Calculated properties

With HSE06 hybrid DFT, we obtain for Au2Cu2In3 in C2/m a formation energy of -0.07 eV per atom.

With TPSS, we obtain for B6MgV2 in P6/mmm a formation energy of -0.54 eV per atom.